{"compound": "Sn3Ge2SiN8", "space_group": "C2/m", "system": "+1% strain applied along the [001] axis", "method": "GGA-PBEsol", "a-axis lattice constant [angstrom]": 10.44, "length of lattice vector b [angstrom]": 6.045, "unit cell dimension c [angstrom]": 6.155, "theoretical density [g/cc]": 6.718, "mean distance to the closest neighbouring atom [angstrom]": 1.990, "shortest N–neighbor distance in the first coordination shell [angstrom]": 1.943}
{"compound": "PtMoSe4", "space_group": "P-6m2", "system": "at p = 1.5 GPa", "method": "rev-vdW-DF2", "cell volume per atom [A^3/atom]": 20.2}
{"compound": "NiCo2Ru", "space_group": "P4/mmm", "method": "MACE-MPA-0 (machine-learned potential)", "lowest optical phonon frequency at Γ (imaginary shown as negative) [cm^-1]": 147.3}
{"compound": "Ruddlesden-Popper PbBa2O4", "space_group": "I4/mmm", "system": "[001]–[110] shear strain: +3.6%", "method": "GGA-PBE", "strain energy [meV per atom]": 2.823, "shear stress τ [GPa]": 1.374}
{"compound": "Nb2WVS8", "space_group": "P3m1", "method": "PBE+D3(BJ)", "theoretical density [g/cc]": 5.241, "mean distance to the closest neighbouring atom [angstrom]": 2.423, "a-axis lattice constant [angstrom]": 3.225, "unit cell dimension c [angstrom]": 23.82, "avg. NN distance at the V site (6 neighbors) [angstrom]": 2.371}
{"compound": "AlY3O6", "space_group": "R3", "system": "+0.8% equibiaxial strain in (0001)", "method": "CHGNet 0.3.0 (machine-learned potential)", "cell volume per atom [A^3/atom]": 13.0}
{"compound": "Bi2Al4O9", "space_group": "Pbam", "method": "GGA-PBEsol", "hole conductivity effective mass (directional harmonic mean) [m_0]": 1.909}
{"compound": "Al3NAs2", "space_group": "P3m1", "method": "GGA-PBE", "cell volume per atom [A^3/atom]": 18.8}
{"compound": "In2Ga2AlSb5", "space_group": "Imm2", "system": "+1.5% biaxial strain in the (001) plane", "method": "SevenNet-l3i5 (machine-learned potential)", "cell volume per atom [A^3/atom]": 32.9}
{"compound": "CuAu-ordered GaInP2", "method": "SevenNet-0 (machine-learned potential)", "G_VRH [GPa]": 28.07, "Young's modulus (Voigt–Reuss–Hill average) [GPa]": 73.69, "elastic tensor component C11 [GPa]": 104.9, "elastic tensor component C12 [GPa]": 40.79, "elastic tensor component C13 [GPa]": 49.90, "elastic tensor component C33 [GPa]": 99.65}
{"compound": "Ti2PbBaO6", "space_group": "P4/mmm", "system": "at the lattice parameters of BaPbZr2O6", "method": "r²SCAN", "computed electronic band gap [eV]": 1.87}
{"compound": "FePb2I6", "space_group": "Fm-3m", "method": "LDA", "remark": "doubtful", "electronic density of states near the Fermi level (within about 0.2 eV) [states/eV per atom]": 0.347}